{"formula": "IrFe3Zr2", "sg": "R-3m, no. 166", "xc": "r²SCAN", "mass per unit volume [g/cm³]": 9.67, "ΔE vs. competing phases [meV atom⁻¹]": -3, "E_coh [eV/atom]": 5.85, "density of states at the Fermi level [per eV per atom]": 0.68}
{"formula": "TlHg3Sr4", "sg": "I4/mmm, no. 139", "xc": "r²SCAN", "mass per unit volume [g/cm³]": 7.56, "ΔE vs. competing phases [meV atom⁻¹]": -2, "E_coh [eV/atom]": 1.90, "density of states at the Fermi level [per eV per atom]": 0.53}
{"formula": "KZnAs", "sg": "P63/mmc", "xc": "r²SCAN+rVV10", "mass per unit volume [g/cm³]": 3.88, "ΔE vs. competing phases [meV atom⁻¹]": -101, "E_coh [eV/atom]": 2.48}
{"formula": "1T-TiS2", "sg": "P-3m1, no. 164", "xc": "vdW-DF3-opt2", "mass per unit volume [g/cm³]": 3.34, "ΔE vs. competing phases [meV atom⁻¹]": -17, "density of states at the Fermi level [per eV per atom]": 0.16, "expt.": "density = 3.28 g/cm³"}
{"formula": "AlSe", "sg": "R3m, no. 160", "xc": "r²SCAN+rVV10", "mass per unit volume [g/cm³]": 3.52, "ΔE vs. competing phases [meV atom⁻¹]": 11, "E_coh [eV/atom]": 4.04}
{"formula": "Sn4LiSe5", "sg": "C2/m, no. 12", "xc": "r²SCAN+rVV10", "mass per unit volume [g/cm³]": 5.81, "ΔE vs. competing phases [meV atom⁻¹]": 39, "E_coh [eV/atom]": 3.48, "density of states at the Fermi level [per eV per atom]": 0.31}
{"formula": "SrNiRh", "sg": "Imma", "xc": "r²SCAN", "mass per unit volume [g/cm³]": 7.76, "ΔE vs. competing phases [meV atom⁻¹]": 36, "E_coh [eV/atom]": 4.10, "density of states at the Fermi level [per eV per atom]": 0.62}
{"formula": "Al3MoHf2", "sg": "P63/mmc, no. 194", "xc": "r²SCAN", "mass per unit volume [g/cm³]": 8.44, "ΔE vs. competing phases [meV atom⁻¹]": 27, "E_coh [eV/atom]": 5.28, "density of states at the Fermi level [per eV per atom]": 0.77}
{"formula": "Ba3Si2As4", "sg": "C2/c, no. 15", "xc": "r²SCAN", "mass per unit volume [g/cm³]": 4.61, "ΔE vs. competing phases [meV atom⁻¹]": -13, "E_coh [eV/atom]": 3.99}
{"formula": "Ra3GaSbO7", "sg": "I4mm", "xc": "r²SCAN", "mass per unit volume [g/cm³]": 8.50, "ΔE vs. competing phases [meV atom⁻¹]": 56, "E_coh [eV/atom]": 4.84}
{"formula": "YNiGe3", "sg": "Cmmm", "xc": "r²SCAN", "mass per unit volume [g/cm³]": 6.78, "ΔE vs. competing phases [meV atom⁻¹]": -11, "E_coh [eV/atom]": 4.68, "density of states at the Fermi level [per eV per atom]": 0.25}
{"formula": "InSb4Te7", "sg": "P-3m1", "xc": "optB86b-vdW", "mass per unit volume [g/cm³]": 6.45, "ΔE vs. competing phases [meV atom⁻¹]": 5, "density of states at the Fermi level [per eV per atom]": 0.37}
{"formula": "NiVP", "sg": "Pnma, no. 62", "xc": "r²SCAN", "mass per unit volume [g/cm³]": 6.67, "ΔE vs. competing phases [meV atom⁻¹]": -38, "density of states at the Fermi level [per eV per atom]": 0.50}
{"formula": "Bi2Ba4O", "sg": "I4mm, no. 107", "xc": "r²SCAN", "mass per unit volume [g/cm³]": 6.16, "ΔE vs. competing phases [meV atom⁻¹]": -62, "E_coh [eV/atom]": 3.93}
{"formula": "double perovskite Ba2MnMoO6", "sg": "Fm-3m", "xc": "r²SCAN+U", "mass per unit volume [g/cm³]": 6.28, "ΔE vs. competing phases [meV atom⁻¹]": -37}
{"formula": "CrNbP4O14", "sg": "P1, no. 1", "xc": "r²SCAN+U", "mass per unit volume [g/cm³]": 3.07, "ΔE vs. competing phases [meV atom⁻¹]": 9}